First-principles data

Formula	Space group	measured	Functional	Calculated band gap [eV]
ZrTi2O	Cmmm	-	r2SCAN	0.00
orthorhombic perovskite gadolinium orthogallate	-	-	HSE06	5.72
Hg3SiS2F6	P-3m1	-	an optimally tuned hybrid with spin-orbit coupling	5.28
Cd4OS3	Pmn21	-	G0W0 with spin-orbit coupling	1.94
AgIn(SeO4)2	C2/m	-	r2SCAN	1.50
2H-tungsten diselenide	-	band gap 1.2 eV (2H, bulk, indirect)	r2SCAN+rVV10	1.12
Ga4AlAs5	R3m	Al0.2Ga0.8As (alloy, F-43m): band gap 1.7 eV (film, host layers of quantum well solar cell)	HSE06	1.59
AsTeSe2	P1	-	HSE06	1.33